Computed values

Task: estimate the r2SCAN result for an O atom (bonded to 1 In and 3 Zn; 3.71 Å from the defect) at an O vacancy holding one H (charge -1; as H on metal; the missing O was bonded to 1 In, 1 Ga and 1 Zn; nearest metals Ga at 1.8 Å, Zn at 2.5 Å, In at 2.6 Å, Zn at 3.0 Å and In at 3.5 Å) in amorphous In-Ga-Zn oxide (In:Ga:Zn = 4:2:3) (remark: such values missed their lab check; a learned potential made the glass; it may ionize in a larger cell; metals trap two of the electrons, and in HSE06 such forms are almost never as stable as charge +1).
Answer: quadrupole coupling C_Q of ¹⁷O -1.87 MHz and field-gradient asymmetry η 0.89

Task: estimate the rev-vdW-DF2 result for SiH3CH3 adsorbed on Si-terminated MnP-type RhSi(011) (axes b < a < c) precovered with 4.4 PF3 per nm² (lateral cell area: 1.58 nm²) (remark: this method missed its lab check on clean surfaces).
Answer: adsorption energy (negative if bound) -0.30 eV

Q: What does PBEsol give for the band of the bend of OH bonded to Ga (mixed with the bend of OH bonded to Ga and In; bend of OH bonded to two Zn; one mode per cell) at the reacting site after the step O-AlCl2* + H2O → O-AlCl(OH)* + HCl (earlier: AlCl3 monomer binds at O-H and loses Cl as HCl) on amorphous InGaZnO4 with a surface OH density of 6.9 nm⁻² (A_cell = 1.2 nm²) (remark: such values missed their lab check in r2SCAN+rVV10; one small patch, and a learned potential made the glass; the product may have lower forms)?
A: The harmonic wavenumber is 938 cm-1.

Task: estimate the r²SCAN+rVV10//rev-vdW-DF2 result for the dissociation of Al(N(CH3)2)2(Cp)* into Al(N(CH3)2)(Cp)* and N(CH3)2* on Al/Ru-terminated RuAl(110) (remark: the same calculation in rev-vdW-DF2 missed its lab check; an adsorbate's ring lies on the surface, and has nearly left its metal; the slab's lower magnetic state isn't used).
Answer: activation barrier from the adsorbed reactant 1.33 eV

Task: estimate the r2SCAN result for Pd on the Zr site (PdZr) in HfO4Zr in P21 (ordered alloy) (remark: the spin is unsure).
Answer: unpaired electrons (charge +3) 1, unpaired electrons (charge +2) 0.0, unpaired electrons (charge 0) 0.0, unpaired electrons (charge -1) 1, unpaired electrons (charge -3) 1 and unpaired electrons (charge -4) 0.0

Q: What does r²SCAN on r²SCAN+rVV10 geometries give for a surface Ge atom (bonded to 3 Ge, and to N of the adsorbate; 0.6 Å below the adsorbate-free surface's top heavy atom) beside intact adsorbed HNMe2 on p(2×2) asymmetric-dimer reconstruction of clean Ge(100) (0.78 nm⁻² coverage)?
A: The Bader charge of Ge (ground state) is 0.26 e and the Bader charge of Ge (with the core hole, counting its charge) is 0.06 e.

Task: estimate the ωB97M-V/SMD//B3LYP-D4 result for the aqueous cleavage of the Si-Sb bond of Si(OH)3-SbH2 (a cluster model of antimony-doped silicon) by F⁻ (associative attack at 1 molar etchant, with 3 more water molecules included explicitly) (remark: this method missed its lab check).
Answer: Gibbs energy of the reactant complex relative to the separated reactants (25 °C) 18.2 kJ/mol, Gibbs energy of the first transition state relative to the separated reactants (Si-F forms, 25 °C) 36.8 kJ/mol, Gibbs energy of the first intermediate relative to the separated reactants (adduct, 25 °C) 14.8 kJ/mol, Gibbs energy of the second intermediate relative to the separated reactants (with the bond broken and a new group on the center, 25 °C) -20.6 kJ/mol, Gibbs energy of the third transition state relative to the separated reactants (H transfer, 25 °C) 9.5 kJ/mol and Gibbs energy of the product complex relative to the separated reactants (25 °C) -60.1 kJ/mol

Q: What does HSE06 give for polar o-Hf0.5Zr0.5O2 co-doped with cation-site Al (6.25%) and anion-site H (3.12%) (no applied stress, one SQS realization with cell contents Hf15Zr15Al2O62H2)?
A: The mean static permittivity (at fixed strain) is 23.1, the static permittivity along the long axis a (at fixed strain) is 19.3, the static permittivity along b (at fixed strain) is 24.8 and the static permittivity along the polar axis c (at fixed strain) is 25.2.